Calculated properties

alpha-tungsten trioxide (P4/nmm); DFT (r2SCAN); calculated minimum direct band gap: 0.94 eV [measured: WO3 (P21/c): smallest direct gap 3.5 eV (direct optical gap, photoelectrochemical)]
ordered Ga₀.₂₅Al₀.₇₅As (I4̄2m); hybrid DFT (HSE06); calculated minimum direct band gap: 2.08 eV [measured: Ga0.25Al0.75As (alloy, F-43m): smallest direct gap 2.42 eV (300 K, Schottky barrier photoresponse)]
Sc2Hf3Ge4 (Pnma); r2SCAN+rVV10; mean atomic volume: 19.1 A^3/atom
Ni₂MnSe₃ (P2₁/m); r2SCAN+rVV10; net spin moment: 0.00 μB/atom